[PBE] InAlO3 (C2/m), (100) surface, 18.9 Å film (remark: doubtful: it includes the strain energy of another functional's geometry): surface energy = 0.36 J m-2
[WC] (001) rutile chromium(IV) oxide surface, film 4.4 angstroms in thickness (remark: doubtful: it includes the strain energy of another functional's geometry): surface energy = 1.84 J m-2